Simulation summary

AgIn4 (I4/m)
functional: GGA-PBEsol
compression modulus: 44 GPa

2H-BaNiO3 (P63/mmc), Au substituting for Ni, 1 in 6
functional: HLE17
total spin moment ms of the cell: 0.991 Bohr magnetons
maximum local spin moment: 0.468 Bohr magnetons

yttrium monoaluminate perovskite, substitutional C on the O site (5-fold site), site fraction 1/24
functional: AM05
theoretical maximum gap around the Fermi energy: 3.039 eV
theoretical E_LUMO − E_HOMO: 0.592 eV

Ge3Si2C (P3m1), neutral antisite Ge on the C sublattice, calculated in a cell of 54 atoms
functional: GGA-PBEsol
density of states within about 0.4 eV of the Fermi energy: 0.135 states/eV per atom

AgPt9Fe2 (P4/mmm), neutral vacancy on the Ag sublattice, calculated in a cell of 48 atoms
functional: GGA-PBEsol
remark: doubtful
total spin moment ms of the cell: 33.88 Bohr magnetons

Co3Mn (P-6m2), (11-20)-oriented surface, 6.1 Å thick layer
functional: PET-OMat-S (machine-learned potential)
surface energy per unit area: 2.55 J/m^2

ZnCu2GeS2Se2 (Pmn2_1), (110)-oriented surface, 10.0 Å thick layer
functional: HSE12s
E_vac − E_CBM: 3.51 eV

Fe4Pt3Pd2 (C2/m), (001) surface, 15.3 Å film
functional: vdW-DF-C09
net spin moment: 1.58 μB per atom

Ga2MnMo3C2 (P3m1), neutral N interstitial, vs. pure elements, 32 atoms/cell
functional: MACE-MPA-0 (machine-learned potential)
ΔEf: 0.29 eV

In3Pt2Ca3 (P-62m), (10-10)-oriented surface, 12.7 Å thick layer
functional: vdW-DF-cx
WF: 3.09 eV

copper zinc tin sulphide (P-42c)
functional: r²SCAN0
theoretical maximum gap around the Fermi energy: 2.173 eV
theoretical E_LUMO − E_HOMO: 2.173 eV

PtCaGeSi2 (I4mm), (100)-oriented surface, 8.5 Å thick layer
functional: GGA-PBEsol
surface energy per unit area: 0.99 J/m^2

Sb4As2TeS3 (Cm)
functional: LDA
remark: doubtful: it includes the strain energy of another functional's geometry
formation energy from the elements: -0.18 eV/atom

GaAl3P2As2 (I4/mmm)
functional: GFN1-xTB (tight binding)
ΘD (elastic): 382.5 K

titanium orthosilicate (F-43m)
functional: TASK
theoretical maximum gap around the Fermi energy: 5.163 eV
theoretical E_LUMO − E_HOMO: 5.163 eV

Ra2GeO4 (I4/mmm), (001) surface, 6.7 Å film
functional: PET-MAD-S 1.6 (machine-learned potential)
surface energy per unit area: 0.26 J/m^2